1. Mo4SSeTe6 [P3m1], neutral Te vacancy (site 3 of 6), 36-atom cell: rev-vdW-DF2 mean outward displacement of first-shell atoms from the defect site 0.047 Å, maximum displacement of a host atom from its unrelaxed position 0.137 Å
2. ZnGa2S4 [R-3m], 2D sheet, 2L: r2SCAN+D3(BJ) average electron effective mass 0.20 m_0
3. Y3Au2, (100)-cut slab, roughly 8 angstroms thick: GGA-PBEsol lattice parameter a 3.753 Å, b-axis lattice constant 8.055 Å, avg. NN distance r_NN 2.904 Å, geometric thickness (center to center of the outermost atoms) 6.270 Å
4. Sr2SeS [P4/mmm], (110) face, 15.5 Å thick layer: PBE+D3(BJ) calculated VBM–CBM gap 2.38 eV